Q: What does RPBE//r2SCAN+rVV10 give for the reaction Si-H* + SiMe3(NMe2) → Si-SiMe3* + HNMe2 (ligand exchange on a hydrogen-ended surface) on dimerized Si(100)-(2×1), θ(H) = 1 ML, one H on every dimer atom (1.18 nm² supercell) (remark: not checked against measurements)?
A: The activation barrier relative to the adsorbed state is 1.53 eV, the apparent activation energy (TS relative to the separated reactants) is 1.84 eV, the reverse reaction barrier relative to the adsorbed product state is 1.37 eV and the ΔE‡_overall, largest rise from any state to a subsequent one, desorption step included is 1.84 eV.

Task: estimate the RPBE//r2SCAN+rVV10 result for the reaction O-Si(nPr)(OMe)2* + H2O → O-Si(nPr)(OH)(OMe)* + MeOH (co-reactant's ligand exchange; following O-H* + Si(nPr)(OMe)3 → O-Si(nPr)(OMe)2* + MeOH; the grafted Si is bonded to one O of the surface) on amorphous SiO2 surface bearing 4.1 OH groups per nm² (1.45 nm² supercell) (remark: r2SCAN+rVV10 missed its lab check on barriers; one patch of a glass that a learned potential made).
Answer: activation barrier relative to the adsorbed state 1.29 eV, apparent activation energy (TS relative to the separated reactants) 1.34 eV, reverse reaction barrier relative to the adsorbed product state 1.18 eV and ΔE‡_overall, largest rise from any state to a subsequent one, desorption step included 1.34 eV